DFT results

* IrTiO4 (Cmmm), (010)-oriented surface, slab thickness = 13.1 Å: GGA-PBE surface energy 0.79 J/m2